First-principles data

At the r2SCAN level, NiScAs [F-43m] shows a volume per atom of 16 Å^3/atom.
At the r2SCAN level, SnIr2LaP [P4/nmm] shows a volume per atom of 20 Å^3/atom.